Calculated properties

ωB97M-V/SMD//B3LYP-D4 gives the fourth intermediate in the aqueous cleavage of the Si-O bond of SiF3-OGa(OH)2(H2O) (a cluster model of a silicate of Ga) by HF2⁻ (3 further explicit waters, etchant at 1 mol/L, associative path; at this point: adduct) a WBI of the Si–O bond to the leaving group of 0.24, a central Si atomic charge (IAO) of 2.03 e and an intrinsic atomic orbital (IAO) charge of the departing oxygen of -0.68 e. ωB97M-V/SMD//B3LYP-D4 gives the 2nd intermediate of water cleaving the Si–O bond of SiF3–OSiH3 (cluster model, SiO2) in aqueous solution (6 further explicit waters, in pure water, associative path; at this point: adduct) a WBI of the Si–O bond to the leaving group of 0.66, a central Si atomic charge (IAO) of 2.00 e and an intrinsic atomic orbital (IAO) charge of the departing oxygen of -1.01 e. ωB97M-V/SMD//B3LYP-D4 gives the first transition state in the aqueous cleavage of the Si-O bond of Si(OH)2F-OSi(OH)3 (a cluster model of SiO2) by F⁻ (1 further explicit water, etchant at 1 mol/L, associative path; at this point: Si-F forms) a WBI of the Si–O bond to the leaving group of 0.71, a central Si atomic charge (IAO) of 1.98 e, an intrinsic atomic orbital (IAO) charge of the departing oxygen of -1.03 e and a Wiberg bond index of the forming Si–F bond of 0.18. ωB97M-V/SMD//B3LYP-D4 predicts that the second intermediate in the aqueous cleavage of the Si-O bond of SiF-O at a corner of the cube Si8O12, whose other corners bear H (a cluster model of SiO2) by HF2⁻ (3 further explicit waters, etchant at 1 mol/L, associative path; at this point: adduct) has a WBI of the Si–O bond to the leaving group of 0.47, a central Si atomic charge (IAO) of 1.91 e and an intrinsic atomic orbital (IAO) charge of the departing oxygen of -0.97 e. ωB97M-V/SMD//B3LYP-D4 gives the intermediate in the aqueous cleavage of the Si-O bond of Si(CH2CH2CF3)(CH3)2-OSiH3 (a cluster model of a silylated oxide or low-k film) by HF (3 further explicit waters, etchant at 1 mol/L, associative path; at this point: adduct) a WBI of the Si–O bond to the leaving group of 0.48, a central Si atomic charge (IAO) of 1.54 e, an intrinsic atomic orbital (IAO) charge of the departing oxygen of -1.01 e and a WBI(Si–F, new bond) of 0.31. ωB97M-V/SMD//B3LYP-D4 gives the intermediate in the aqueous cleavage of the Si-C bond of SiF3-CH3 (a cluster model of a low-k organosilicate) by H3PO4 (3 further explicit waters, etchant at 1 mol/L, associative path; at this point: adduct) a WBI(Si–O, new bond) of 0.42. ωB97M-V/SMD//B3LYP-D4 gives the first transition state in the aqueous cleavage of the Si-O bond of Si(OH)3-OAl(OH)2(H2O) (a cluster model of a silicate of Al) by H3PO4 (3 further explicit waters, etchant at 1 mol/L, associative path; at this point: Si-O forms and H transfer) a WBI of the Si–O bond to the leaving group of 0.65, a central Si atomic charge (IAO) of 1.87 e, an intrinsic atomic orbital (IAO) charge of the departing oxygen of -0.96 e and a Wiberg bond index of the forming Si–O bond of 0.46. ωB97M-V/SMD//B3LYP-D4 gives the intermediate in the aqueous cleavage of the Si-O bond of Si(OSiH3)2(CH3)-OSiH3 (a cluster model of a low-k organosilicate) by HF2⁻ with NH4⁺ (3 further explicit waters, etchant at 1 mol/L, its parts already together, associative path; at this point: adduct) a WBI of the Si–O bond to the leaving group of 0.51. ωB97M-V/SMD//B3LYP-D4 predicts that the second transition state in the aqueous cleavage of the Si-O bond of Si(OSiH3)(OH)F-OSiH3 (a cluster model of SiO2) by H2PO4⁻ (3 further explicit waters, etchant at 1 mol/L, associative path; at this point: Si-O breaks and H transfer) has a WBI of the Si–O bond to the leaving group of 0.39, a central Si atomic charge (IAO) of 1.92 e and an intrinsic atomic orbital (IAO) charge of the departing oxygen of -0.89 e. ωB97M-V/SMD//B3LYP-D4 gives the sixth transition state in the aqueous cleavage of the Si-O bond of Si(NH2)(OH)2-OSiH3 (a cluster model of silicon oxynitride) by H3PO4 with H3O⁺ (3 further explicit waters, etchant at 1 mol/L, its parts already together, associative path; at this point: Si-O breaks) a WBI of the Si–O bond to the leaving group of 0.17, a central Si atomic charge (IAO) of 1.91 e and an intrinsic atomic orbital (IAO) charge of the departing oxygen of -0.86 e. ωB97M-V/SMD//B3LYP-D4 gives the fourth transition state in the aqueous cleavage of the Si-O bond of SiF3-OSi(OH)3 (a cluster model of SiO2) by water (helped by acetic acid) (3 further explicit waters, etchant at 1 mol/L, associative path; at this point: Si-O breaks) a WBI of the Si–O bond to the leaving group of 0.05, a central Si atomic charge (IAO) of 2.03 e and an intrinsic atomic orbital (IAO) charge of the departing oxygen of -0.91 e. ωB97M-V/SMD//B3LYP-D4 predicts that the first intermediate in the aqueous cleavage of the Si-O bond of Si(OSiH3)3-OSiH3 (a cluster model of SiO2) by HF with H3PO4 (3 further explicit waters, etchant at 1 mol/L, its parts already together, associative path; at this point: adduct) has a WBI of the Si–O bond to the leaving group of 0.50, a central Si atomic charge (IAO) of 1.89 e, an intrinsic atomic orbital (IAO) charge of the departing oxygen of -0.96 e and a WBI(Si–F, new bond) of 0.48. ωB97M-V/SMD//B3LYP-D4 predicts that the second intermediate in the aqueous cleavage of the Si-O bond of Si(OSiH3)2F-OSiH3 (a cluster model of SiO2) by NH2OH (by its O) (3 further explicit waters, etchant at 1 mol/L, associative path; at this point: adduct) has a WBI of the Si–O bond to the leaving group of 0.37, a central Si atomic charge (IAO) of 1.91 e and an intrinsic atomic orbital (IAO) charge of the departing oxygen of -0.85 e. ωB97M-V/SMD//B3LYP-D4 predicts that the fourth transition state in the aqueous cleavage of the Si-O bond of SiF3-OSiH3 (a cluster model of SiO2) by F⁻ (1 further explicit water, etchant at 1 mol/L, associative path; at this point: Si-O breaks) has a WBI of the Si–O bond to the leaving group of 0.13, a central Si atomic charge (IAO) of 2.01 e and an intrinsic atomic orbital (IAO) charge of the departing oxygen of -0.86 e. ωB97M-V/SMD//B3LYP-D4 gives the second intermediate in the aqueous cleavage of the Si-O bond of Si-OH at a bridgehead of the cage Si(OSiH2O)3SiH (a cluster model of SiO2) by water (3 further explicit waters, in pure water, associative path; at this point: adduct) a WBI of the Si–O bond to the leaving group of 0.66, a central Si atomic charge (IAO) of 1.85 e and an intrinsic atomic orbital (IAO) charge of the departing oxygen of -0.85 e. ωB97M-V/SMD//B3LYP-D4 predicts that the first transition state in the aqueous cleavage of the Si-O bond of Si(OH)F2-OH by water (helped by H3PO4) (3 further explicit waters, etchant at 1 mol/L, associative path; at this point: Si-O forms) has a WBI of the Si–O bond to the leaving group of 0.77, a central Si atomic charge (IAO) of 2.00 e, an intrinsic atomic orbital (IAO) charge of the departing oxygen of -0.90 e and a Wiberg bond index of the forming Si–O bond of 0.24. ωB97M-V/SMD//B3LYP-D4 gives the first intermediate in the aqueous cleavage of the Si-O bond of SiF3-OAl(OH)3⁻ (a cluster model of a silicate of Al) by HF with H3O⁺ (3 further explicit waters, etchant at 1 mol/L, its parts already together, associative path; at this point: adduct) a WBI of the Si–O bond to the leaving group of 0.83, a central Si atomic charge (IAO) of 2.01 e and an intrinsic atomic orbital (IAO) charge of the departing oxygen of -1.09 e. ωB97M-V/SMD//B3LYP-D4 gives the second intermediate state on the reaction path for Si–O bond rupture by HF in water-solvated Si(OH)3-OSi(OH)3 (cluster model for SiO2) (6 further explicit waters, etchant at 1 mol/L, associative path; at this point: adduct) a WBI of the Si–O bond to the leaving group of 0.36, a central Si atomic charge (IAO) of 1.93 e, an intrinsic atomic orbital (IAO) charge of the departing oxygen of -0.87 e and a WBI(Si–F, new bond) of 0.52. ωB97M-V/SMD//B3LYP-D4 predicts that the second transition state in the aqueous cleavage of the Si-O bond of Si(OSiH3)(OH)2-OSiH3 (a cluster model of SiO2) by OH⁻ (no further explicit waters, etchant at 1 mol/L, associative path; at this point: Si-O breaks) has a WBI of the Si–O bond to the leaving group of 0.22, a central Si atomic charge (IAO) of 1.89 e and an intrinsic atomic orbital (IAO) charge of the departing oxygen of -1.11 e. ωB97M-V/SMD//B3LYP-D4 gives the first intermediate in the aqueous cleavage of the Si-O bond of Si(OH)3-OSi(CH3)3 (a cluster model of a silylated oxide or low-k film) by water (3 further explicit waters, in pure water, associative path; at this point: adduct) a WBI of the Si–O bond to the leaving group of 0.59, a central Si atomic charge (IAO) of 1.86 e and an intrinsic atomic orbital (IAO) charge of the departing oxygen of -1.03 e. ωB97M-V/SMD//B3LYP-D4 predicts that the earliest intermediate in the water-mediated cleavage of the Si-O bond joining Si(OSiH3)F2 to OSiH3 (a SiO2 cluster model) in water (2 further explicit waters, in pure water, associative path; at this point: adduct) has a WBI of the Si–O bond to the leaving group of 0.70, a central Si atomic charge (IAO) of 1.97 e and an intrinsic atomic orbital (IAO) charge of the departing oxygen of -1.03 e. ωB97M-V/SMD//B3LYP-D4 gives the third intermediate in breaking the Si-O bond of the SiO2 model cluster SiF3-OSi(OH)3 with H3PO4 in water (1 further explicit water, etchant at 1 mol/L, associative path; at this point: adduct) a WBI of the Si–O bond to the leaving group of 0.34, a central Si atomic charge (IAO) of 1.98 e and an intrinsic atomic orbital (IAO) charge of the departing oxygen of -0.82 e. ωB97M-V/SMD//B3LYP-D4 gives the second transition state in the aqueous cleavage of the Si-O bond of Si(CH2CH2CF3)(OH)2-OSiH3 (a cluster model of a low-k film or a silane's monolayer) by acid hydrolysis with H3O⁺ (3 further explicit waters, etchant at 1 mol/L, associative path; at this point: Si-O breaks and H transfer) a WBI of the Si–O bond to the leaving group of 0.30, a central Si atomic charge (IAO) of 1.80 e and an intrinsic atomic orbital (IAO) charge of the departing oxygen of -0.85 e. ωB97M-V/SMD//B3LYP-D4 gives the second transition state in the aqueous cleavage of the Si-O bond of Si(OH)3-OH by F⁻ (2 further explicit waters, etchant at 1 mol/L, associative path; at this point: Si-O breaks and H transfer) a WBI of the Si–O bond to the leaving group of 0.17, a central Si atomic charge (IAO) of 1.95 e and an intrinsic atomic orbital (IAO) charge of the departing oxygen of -0.92 e. ωB97M-V/SMD//B3LYP-D4 predicts that the first intermediate in the cleavage of the Si–O bond of the SiO2 cluster model Si(OH)3-OSi(OH)3 by H3PO4 in aqueous solution (1 further explicit water, etchant at 1 mol/L, associative path; at this point: adduct) has a WBI of the Si–O bond to the leaving group of 0.68, a central Si atomic charge (IAO) of 1.90 e and an intrinsic atomic orbital (IAO) charge of the departing oxygen of -1.02 e. ωB97M-V/SMD//B3LYP-D4 gives the fourth transition state in the aqueous cleavage of the Si-O bond of Si(NH2)2(OH)-OSiH3 (a cluster model of silicon oxynitride) by HF with H3PO4 (3 further explicit waters, etchant at 1 mol/L, its parts already together, associative path; at this point: H transfer) a WBI of the Si–O bond to the leaving group of 0.53, a central Si atomic charge (IAO) of 1.84 e and an intrinsic atomic orbital (IAO) charge of the departing oxygen of -1.00 e. ωB97M-V/SMD//B3LYP-D4 predicts that the first intermediate in the cleavage of the Si–O bond of the SiO2 cluster model Si(OH)2F-OSi(OH)3 by HF in aqueous solution (2 further explicit waters, etchant at 1 mol/L, associative path; at this point: adduct) has a WBI of the Si–O bond to the leaving group of 0.65, a central Si atomic charge (IAO) of 1.96 e and an intrinsic atomic orbital (IAO) charge of the departing oxygen of -1.02 e. ωB97M-V/SMD//B3LYP-D4 predicts that the second intermediate in the aqueous cleavage of the Si-O bond of Si-OH at a corner of the cage Si4O6, whose other corners bear H (a cluster model of SiO2) by water (helped by H3PO4) (3 further explicit waters, etchant at 1 mol/L, associative path; at this point: adduct) (remark: a structure keeps a stray imaginary mode) has a WBI of the Si–O bond to the leaving group of 0.76, a central Si atomic charge (IAO) of 1.86 e and an intrinsic atomic orbital (IAO) charge of the departing oxygen of -0.90 e. ωB97M-V/SMD//B3LYP-D4 gives the fourth transition state in the aqueous cleavage of the Si-O bond of Si(OH)F2-OSi(OH)3 (a cluster model of SiO2) by two HF (3 further explicit waters, etchant at 1 mol/L, its parts already together, associative path; at this point: H transfer) a WBI of the Si–O bond to the leaving group of 0.43, a central Si atomic charge (IAO) of 1.99 e and an intrinsic atomic orbital (IAO) charge of the departing oxygen of -0.93 e. ωB97M-V/SMD//B3LYP-D4 predicts that the first intermediate in the aqueous cleavage of the Si-O bond of Si(CH3)F2-OSiH3 (a cluster model of a low-k organosilicate) by HF2⁻ (3 further explicit waters, etchant at 1 mol/L, associative path; at this point: adduct) has a WBI of the Si–O bond to the leaving group of 0.66, a central Si atomic charge (IAO) of 1.90 e and an intrinsic atomic orbital (IAO) charge of the departing oxygen of -1.00 e. ωB97M-V/SMD//B3LYP-D4 predicts that transition state 2 of the aqueous-phase Si(OH)3-OSi(OH)3 + H3PO4 reaction (Si–O scission, cluster model of SiO2) (6 further explicit waters, etchant at 1 mol/L, associative path; at this point: Si-O breaks and H transfer) has a WBI of the Si–O bond to the leaving group of 0.38, a central Si atomic charge (IAO) of 1.87 e and an intrinsic atomic orbital (IAO) charge of the departing oxygen of -0.93 e. ωB97M-V/SMD//B3LYP-D4 predicts that the second intermediate in the aqueous cleavage of the Si-O bond of Si(OH)3-OAl(OH)2(H2O) (a cluster model of a silicate of Al) by acid hydrolysis with H3O⁺ (3 further explicit waters, etchant at 1 mol/L, associative path; at this point: adduct) has a WBI of the Si–O bond to the leaving group of 0.43.